With PET-MAD-S 1.6 (machine-learned potential), we obtain for BaAlSiN₃ (P2₁, No. 4) a modulus of rigidity (Hill average) of 112.2 GPa, a Young's modulus E in the Hill approximation of 272.9 GPa, a ν (Hill average) of 0.217, a longitudinal wave velocity of the polycrystalline aggregate of 7.800 km/s, an aggregate shear-wave velocity V_S of 4.691 km/s and an elastic Debye temperature θ_D of 661.5 K. Calculations on Ag₂HgGeS₂Te₂ (C2, No. 5) with LDA yield a modulus of rigidity (Hill average) of 15.71 GPa, a Young's modulus E in the Hill approximation of 42.75 GPa, a ν (Hill average) of 0.361, a longitudinal wave velocity of the polycrystalline aggregate of 3.321 km/s, an aggregate shear-wave velocity V_S of 1.551 km/s and an elastic Debye temperature θ_D of 176.2 K. Calculations on K₂Au₂SeS (Pmc2₁, No. 26) with PET-MAD-S 1.6 (machine-learned potential) yield a modulus of rigidity (Hill average) of 4.83 GPa, a Young's modulus E in the Hill approximation of 12.84 GPa, a highest zone-center phonon frequency of the computed cell of 323.7 cm^-1, a mixing enthalpy with respect to Pnma KAuS and Pnma KAuSe of 1.037 meV/atom, a ν (Hill average) of 0.328 and a longitudinal wave velocity of the polycrystalline aggregate of 1.940 km/s. Calculations on CuAu₃Ag₈ (C2/m, No. 12) with EAM (force field) yield a modulus of rigidity (Hill average) of 36.44 GPa, a Young's modulus E in the Hill approximation of 99.43 GPa, a highest zone-center phonon frequency of the computed cell of 181.3 cm^-1, a ν (Hill average) of 0.364, a longitudinal wave velocity of the polycrystalline aggregate of 3.659 km/s and an aggregate shear-wave velocity V_S of 1.691 km/s. With PET-OMAD-S (machine-learned potential), we obtain for Tl₂SbBi (I4̄2d, No. 122) a modulus of rigidity (Hill average) of 12.57 GPa, a Young's modulus E in the Hill approximation of 33.57 GPa, an elastic stiffness coefficient c11 of 44.21 GPa, an elastic stiffness coefficient c12 of 29.28 GPa, an elastic stiffness coefficient c13 of 28.81 GPa and an elastic stiffness coefficient c33 of 44.82 GPa. Calculations on ordered Mg₀.₂Hg₀.₈S (I4̄m2, No. 119) with PET-MAD-S 1.6 (machine-learned potential) yield a modulus of rigidity (Hill average) of 13.54 GPa, a Young's modulus E in the Hill approximation of 37.54 GPa, an elastic stiffness coefficient c11 of 78.69 GPa, an elastic stiffness coefficient c12 of 36.28 GPa, an elastic stiffness coefficient c13 of 50.22 GPa and an elastic stiffness coefficient c33 of 63.07 GPa. With HSE06, we obtain for Na3TaS4 (I-42m) a modulus of rigidity (Hill average) of 7.15 GPa, a Young's modulus E in the Hill approximation of 19.49 GPa, an elastic stiffness coefficient c11 of 32.96 GPa, an elastic stiffness coefficient c12 of 19.01 GPa, an elastic stiffness coefficient c13 of 20.21 GPa and an elastic stiffness coefficient c33 of 29.97 GPa. Calculations on RbAgS (P6̄m2, No. 187) with PBEsol yield a modulus of rigidity (Hill average) of 19.33 GPa, a Young's modulus E in the Hill approximation of 49.39 GPa, an elastic stiffness coefficient c11 of 89.97 GPa, an elastic stiffness coefficient c12 of 44.79 GPa and an elastic stiffness coefficient c13 of 13.58 GPa. Calculations on TiAu5 (P-62m) with PET-OMat-S (machine-learned potential) yield a modulus of rigidity (Hill average) of 36.25 GPa, a Young's modulus E in the Hill approximation of 100.1 GPa, an elastic stiffness coefficient c11 of 200.2 GPa, an elastic stiffness coefficient c12 of 121.1 GPa, an elastic stiffness coefficient c13 of 104.4 GPa and an elastic stiffness coefficient c33 of 196.8 GPa. Calculations on scandium(III) sulfide (R3̄c, No. 167) with PBEsol yield a modulus of rigidity (Hill average) of 33.99 GPa, a Young's modulus E in the Hill approximation of 90.26 GPa, an elastic stiffness coefficient c11 of 125.9 GPa, an elastic stiffness coefficient c12 of 69.53 GPa and an elastic stiffness coefficient c13 of 66.02 GPa. Calculations on Au₂AgAl (P4/mmm, No. 123) with PET-MAD-S 1.6 (machine-learned potential) yield a modulus of rigidity (Hill average) of 23.81 GPa, a Young's modulus E in the Hill approximation of 66.56 GPa, an elastic stiffness coefficient c11 of 121.4 GPa, an elastic stiffness coefficient c12 of 101.8 GPa, an elastic stiffness coefficient c13 of 101.2 GPa and an elastic stiffness coefficient c33 of 126.2 GPa. Calculations on pentalithium aluminate (P2/m, No. 10) with PBEsol yield a modulus of rigidity (Hill average) of 75.26 GPa, a Young's modulus E in the Hill approximation of 184.6 GPa, a ν (Hill average) of 0.226, a longitudinal wave velocity of the polycrystalline aggregate of 8.934 km/s and an aggregate shear-wave velocity V_S of 5.314 km/s. With PBEsol, we obtain for ordered W₂Al₀.₂₅Ga₀.₇₅ (Immm, No. 71) a modulus of rigidity (Hill average) of 89.46 GPa, a Young's modulus E in the Hill approximation of 238.1 GPa, a highest zone-center phonon frequency of the computed cell of 337.1 cm^-1, a mixing enthalpy with respect to I4/mmm W₂Al and I4/mmm W₂Ga of -0.117 meV/atom, a ν (Hill average) of 0.331 and a longitudinal wave velocity of the polycrystalline aggregate of 4.784 km/s. With PET-OMAD-S (machine-learned potential), we obtain for RbY2TlS4 (P-6m2) a modulus of rigidity (Hill average) of 26.38 GPa, a Young's modulus E in the Hill approximation of 66.65 GPa, an elastic stiffness coefficient c11 of 83.00 GPa, an elastic stiffness coefficient c12 of 29.42 GPa, an elastic stiffness coefficient c13 of 28.10 GPa and an elastic stiffness coefficient c33 of 85.01 GPa. With r2SCAN, we obtain for ordered MgSe₀.₂₅Te₀.₇₅ (Cmmm, No. 65) a modulus of rigidity (Hill average) of 36.16 GPa, a Young's modulus E in the Hill approximation of 88.63 GPa, a ν (Hill average) of 0.226, a longitudinal wave velocity of the polycrystalline aggregate of 4.670 km/s and an aggregate shear-wave velocity V_S of 2.780 km/s. With SevenNet-0 (machine-learned potential), we obtain for LaYPd₂O₅ (Pm, No. 6) a modulus of rigidity (Hill average) of 40.24 GPa, a Young's modulus E in the Hill approximation of 108.7 GPa, a highest zone-center phonon frequency of the computed cell of 528.5 cm^-1, a mixing enthalpy with respect to P42/m La₂Pd₂O₅ and P42/m Y₂Pd₂O₅ of 8.334 meV/atom, a ν (Hill average) of 0.350 and a longitudinal wave velocity of the polycrystalline aggregate of 4.964 km/s. Calculations on AuAgCu₂ (P4/mmm, No. 123) with EAM (force field) yield a modulus of rigidity (Hill average) of 28.10 GPa, a Young's modulus E in the Hill approximation of 78.47 GPa, an elastic stiffness coefficient c11 of 174.6 GPa, an elastic stiffness coefficient c12 of 101.2 GPa, an elastic stiffness coefficient c13 of 123.4 GPa and an elastic stiffness coefficient c33 of 122.1 GPa. With SevenNet-0 (machine-learned potential), we obtain for Sr₂HfZrO₆ (Cm, No. 8) a modulus of rigidity (Hill average) of 42.61 GPa, a Young's modulus E in the Hill approximation of 112.4 GPa, a highest zone-center phonon frequency of the computed cell of 637.5 cm^-1, a mixing enthalpy with respect to C2/m SrZrO₃ and C2/m SrHfO₃ of -0.081 meV/atom, a ν (Hill average) of 0.319 and a longitudinal wave velocity of the polycrystalline aggregate of 5.287 km/s. Calculations on PbZnSe₂ (Pmn2₁, No. 31) with PET-OMAD-S (machine-learned potential) yield a modulus of rigidity (Hill average) of 13.28 GPa, a Young's modulus E in the Hill approximation of 34.19 GPa, a ν (Hill average) of 0.288, a longitudinal wave velocity of the polycrystalline aggregate of 2.580 km/s, an aggregate shear-wave velocity V_S of 1.409 km/s and an elastic Debye temperature θ_D of 156.5 K. With MACE-MPA-0 (machine-learned potential), we obtain for Zr₆In₃CAs₂ (Cm, No. 8) a modulus of rigidity (Hill average) of 46.32 GPa, a Young's modulus E in the Hill approximation of 119.7 GPa, a highest zone-center phonon frequency of the computed cell of 389.3 cm^-1, a mixing enthalpy with respect to R3m Zr₂InAs and R3m Zr₂InC of 42.46 meV/atom, a ν (Hill average) of 0.292 and a longitudinal wave velocity of the polycrystalline aggregate of 4.777 km/s. With PET-MAD-S 1.6 (machine-learned potential), we obtain for MgScTi (P3m1, No. 156) a modulus of rigidity (Hill average) of 20.07 GPa, a Young's modulus E in the Hill approximation of 53.57 GPa, an elastic stiffness coefficient c11 of 99.68 GPa, an elastic stiffness coefficient c12 of 39.20 GPa, an elastic stiffness coefficient c13 of 22.52 GPa and an elastic stiffness coefficient c33 of 117.8 GPa. With SevenNet-0 (machine-learned potential), we obtain for NiSn2 (Fm-3m) a modulus of rigidity (Hill average) of 18.50 GPa, a Young's modulus E in the Hill approximation of 51.41 GPa, an elastic stiffness coefficient c11 of 113.4 GPa, an elastic stiffness coefficient c12 of 59.31 GPa, an elastic stiffness coefficient c44 of 14.29 GPa and a ν (Hill average) of 0.389. Calculations on Cd3ZnSTe3 (Amm2) with PET-OMat-S (machine-learned potential) yield a modulus of rigidity (Hill average) of 13.95 GPa, a Young's modulus E in the Hill approximation of 37.29 GPa, a ν (Hill average) of 0.336, a longitudinal wave velocity of the polycrystalline aggregate of 3.264 km/s, an aggregate shear-wave velocity V_S of 1.621 km/s and an elastic Debye temperature θ_D of 170.7 K. Calculations on Si₃N₂O₃ (Cmcm, No. 63) with MACE-MPA-0 (machine-learned potential) yield a modulus of rigidity (Hill average) of 125.0 GPa, a Young's modulus E in the Hill approximation of 318.3 GPa, a ν (Hill average) of 0.274, a longitudinal wave velocity of the polycrystalline aggregate of 10.47 km/s, an aggregate shear-wave velocity V_S of 5.848 km/s and an elastic Debye temperature θ_D of 928.2 K. Calculations on Cu₂ZnSiSe₂Te₂ (C2, No. 5) with PET-OMat-S (machine-learned potential) yield a modulus of rigidity (Hill average) of 26.16 GPa, a Young's modulus E in the Hill approximation of 67.83 GPa, a ν (Hill average) of 0.296, a longitudinal wave velocity of the polycrystalline aggregate of 4.096 km/s, an aggregate shear-wave velocity V_S of 2.204 km/s and an elastic Debye temperature θ_D of 252.5 K. With PET-OMat-S (machine-learned potential), we obtain for Ta3TiV2C6 (P4mm) a modulus of rigidity (Hill average) of 182.6 GPa, a Young's modulus E in the Hill approximation of 453.3 GPa, an elastic stiffness coefficient c11 of 532.7 GPa, an elastic stiffness coefficient c12 of 212.9 GPa, an elastic stiffness coefficient c13 of 134.9 GPa and an elastic stiffness coefficient c33 of 597.3 GPa. Calculations on AlInW₂O₈ (P3̄m1, No. 164) with PBEsol yield a modulus of rigidity (Hill average) of 25.92 GPa, a Young's modulus E in the Hill approximation of 64.90 GPa, an elastic stiffness coefficient c11 of 130.7 GPa, an elastic stiffness coefficient c12 of 58.96 GPa and an elastic stiffness coefficient c13 of 18.70 GPa. Calculations on Cd₃Hg₂STe₄ (R3m, No. 160) with PET-OMAD-S (machine-learned potential) yield a modulus of rigidity (Hill average) of 12.68 GPa, a Young's modulus E in the Hill approximation of 34.57 GPa, an elastic stiffness coefficient c11 of 62.96 GPa, an elastic stiffness coefficient c12 of 32.29 GPa, an elastic stiffness coefficient c13 of 30.05 GPa and an elastic stiffness coefficient c33 of 67.71 GPa. With PET-MAD-S 1.6 (machine-learned potential), we obtain for Ag₃TaS₃Te (R3m, No. 160) a modulus of rigidity (Hill average) of 11.83 GPa, a Young's modulus E in the Hill approximation of 29.75 GPa, an elastic stiffness coefficient c11 of 48.39 GPa, an elastic stiffness coefficient c12 of 16.96 GPa, an elastic stiffness coefficient c13 of 11.45 GPa and an elastic stiffness coefficient c33 of 22.72 GPa. With PET-OMAD-S+D3(BJ) (machine-learned potential), we obtain for Mg₂ZnCd₂S₅ (Imm2, No. 44) a modulus of rigidity (Hill average) of 18.20 GPa, a Young's modulus E in the Hill approximation of 49.95 GPa, a highest zone-center phonon frequency of the computed cell of 372.5 cm^-1, a mixing enthalpy with respect to Imm2 Mg₂Zn₃S₅ and Imm2 Mg₂Cd₃S₅ of 1.460 meV/atom, a ν (Hill average) of 0.372 and a longitudinal wave velocity of the polycrystalline aggregate of 4.874 km/s. With PET-MAD-S 1.6 (machine-learned potential), we obtain for BeZnTeSe (Pmc2₁, No. 26) a modulus of rigidity (Hill average) of 34.57 GPa, a Young's modulus E in the Hill approximation of 86.29 GPa, a highest zone-center phonon frequency of the computed cell of 469.3 cm^-1, a mixing enthalpy with respect to Pmc21 BeZnTe₂ and Pmc21 BeZnSe₂ of 40.63 meV/atom, a ν (Hill average) of 0.248 and a longitudinal wave velocity of the polycrystalline aggregate of 4.474 km/s. With PET-OMAD-S+D3(BJ) (machine-learned potential), we obtain for MgCd₄SeS₄ (I4̄, No. 82) a modulus of rigidity (Hill average) of 15.16 GPa, a Young's modulus E in the Hill approximation of 42.02 GPa, an elastic stiffness coefficient c11 of 77.83 GPa, an elastic stiffness coefficient c12 of 51.07 GPa, an elastic stiffness coefficient c13 of 56.08 GPa and an elastic stiffness coefficient c33 of 71.73 GPa.